When the wet-etch step in which HF2⁻, with NH4⁺ present, breaks the Si-Si bond of SiH-Si at a corner of a ten-atom silicon cluster terminated by H (cluster model of the (111) Si face), in aqueous solution (microsolvated by 3 additional H2O, c(preassociated etchant) = 1 mol/L, associative path) is calculated with B3LYP-D4/C-PCM (remark: this method missed its lab check; rough, as its top isn't a saddle), the Gibbs free energy increase at 25 °C between the two points that define the ωB97M-V barrier is 145.1 kJ mol⁻¹.
When the aqueous oxidation of the Si-H bond of Si(OH)-H on an edge of a ten-atom cage cut from silicon and capped with H, as on a (100) face (a cluster model of silicon) by peracetic acid with HF (3 further explicit waters, etchant at 1 mol/L, its parts already together, multistep oxidation) is calculated with B3LYP-D4/C-PCM (remark: this method missed its lab check), the Gibbs free energy increase at 25 °C between the two points that define the ωB97M-V barrier is 81.3 kJ mol⁻¹.
When Si–N bond cleavage by H3PO4 together with H3O⁺ in the silicon nitride cluster model Si(OH)3-NHSiH3 in aqueous solution (microsolvated by 3 additional H2O, c(preassociated etchant) = 1 mol/L, associative path) is calculated with B3LYP-D4/C-PCM (remark: this method missed its lab check; ωB97M-V's Si-N barriers are far below those from measured etch rates), the Gibbs free energy increase at 25 °C between the two points that define the ωB97M-V barrier is 26.9 kJ mol⁻¹.
We ran B3LYP-D4/C-PCM on the aqueous Cd(OH)(H2O)2-SH + H3PO4 reaction (Cd–S cleavage, CdS cluster model) (3 additional explicit water molecules, 1 M etchant, direct pathway without adduct formation) (remark: this method missed its lab check; the metal has fewer neighbors than in many solids, so may react far more easily than its film; the metal may hold too few waters; ωB97M-V's barriers on metals are below measured ones) and found that its Gibbs free energy increase at 25 °C between the two points that define the ωB97M-V barrier is 63.3 kJ mol⁻¹.
We ran B3LYP-D4/C-PCM on Si-N bond breaking at Si(NH2)2-NH of the Si(NH2)2NH(SiH2NH)3 ring, a model cluster for silicon nitride, by HF in the presence of H3O⁺ in water (microsolvated by 3 additional H2O, c(preassociated etchant) = 1 mol/L, associative path) (remark: this method missed its lab check; another path, with a much lower barrier, may be taken instead; ωB97M-V's Si-N barriers are far below those from measured etch rates) and found that its Gibbs free energy increase at 25 °C between the two points that define the ωB97M-V barrier is 37.0 kJ mol⁻¹.
We ran B3LYP-D4/C-PCM on the aqueous cleavage of the Si-N bond of SiF2-NH in the ring SiF2NH(SiH2NH) (a cluster model of silicon nitride) by F⁻ (3 further explicit waters, etchant at 1 mol/L, associative path) (remark: this method missed its lab check; ωB97M-V's Si-N barriers are far below those from measured etch rates) and found that its Gibbs free energy increase at 25 °C between the two points that define the ωB97M-V barrier is 34.8 kJ mol⁻¹.
We ran B3LYP-D4/C-PCM on Ge–Ge bond scission by HF2⁻ in water for the germanium model cluster Ge(GeH3)(OH)2–GeH3 (2 additional explicit water molecules, 1 M etchant, direct pathway without adduct formation) (remark: this method missed its lab check; ωB97M-V's barriers for Ge and SiGe are far above those from measured etch rates) and found that its Gibbs free energy increase at 25 °C between the two points that define the ωB97M-V barrier is 126.3 kJ mol⁻¹.
We ran B3LYP-D4/C-PCM on the aqueous oxidation of the Ge-Si bond of GeH(OH)2-SiH3 (a cluster model of SiGe) by H2SO5 (3 further explicit waters, etchant at 1 mol/L, its parts already together, multistep oxidation) (remark: this method missed its lab check; ωB97M-V's barriers for Ge and SiGe are far above those from measured etch rates) and found that its Gibbs free energy increase at 25 °C between the two points that define the ωB97M-V barrier is 67.3 kJ mol⁻¹.